Simulation summary

Ta3TiC2Sn2 (P3m1); GGA-PBEsol; volume 15.2 Å³ per atom